- Y2NiPdAl4 (space group Amm2): r2SCAN width of the energy range where the principal components of Re ε differ in sign 0.00 eV, mean imaginary part of the interband dielectric function from 800 to 2500 nm 27
- SnNi3Se2S2 (space group C2, #5): r2SCAN K0 59 GPa
- Zn4Cu4Zr3 (space group C2/m, #12): r2SCAN unscreened free-electron (Drude) plasma energy 3.14 eV, minimum unscreened ħω_p over polarizations 2.63 eV, energy of the lowest plasmon mode 14.27 eV, LSPR quality factor −ε′/ε″ (λ = 633 nm) 0.16, total solar absorptance of an opaque surface 42 %, T_vis of a 10 nm film 28 %
- CaCuSn2 (space group Immm): r2SCAN width of the energy range where the principal components of Re ε differ in sign 0.00 eV, mean imaginary part of the interband dielectric function from 800 to 2500 nm 39
- ordered Hf0.5Zr0.5Ni5 (space group Pmmm, #47): r2SCAN electronic density of states N(EF) with SO coupling 0.79 per eV per atom, cohesive energy Ec including the spin-orbit interaction 5.04 eV atom⁻¹
- BiAg2Pd2 (space group C2/m, #12): r2SCAN ratio of absorption cross-section to particle volume for a small sphere suspended in water at wavelengths of 400 to 700 nm 20 μm²/μm³, ratio of absorption cross-section to particle volume for a small sphere suspended in water at wavelengths of 700 to 1350 nm 4.9 μm²/μm³
- AlAuMn (space group P4/mmm, #123): r2SCAN unscreened free-electron (Drude) plasma energy 5.96 eV, minimum unscreened ħω_p over polarizations 5.55 eV, energy of the lowest plasmon mode 15.49 eV, LSPR quality factor −ε′/ε″ (λ = 633 nm) 0.29, total solar absorptance of an opaque surface 35 %, T_vis of a 10 nm film 26 %
- Pd8Ge (space group I4/mmm): r2SCAN CIE 1976 lightness 85, colour parameter a* 0.00, CIE b* 5, metric chroma C*ab 5
- Ag2CoV2Se6 (space group C2/m): r2SCAN local magnetic moment on Co 0.18 μB, local magnetic moment on V 1.53 μB
- IrCa2O4 (space group Pbca, #61): r2SCAN hull distance 51 meV/atom, E_coh 5.47 eV atom⁻¹, density ρ 6.33 g cm⁻³, SOC-corrected formation energy -2.260 eV atom⁻¹
- Ru4Cu3NaO12 (space group Im-3, #204): r2SCAN+U real part of the dielectric function at 633 nm 7.0, imaginary permittivity ε″ at 633 nm 6.6
- CaGeBr4 (space group C2, #5): r2SCAN + spin-orbit coupling valence-band spin splitting Δv 11 meV, conduction-electron spin splitting 5 meV, SOC-induced spin-splitting parameter α (conduction band) 0.12 eV Å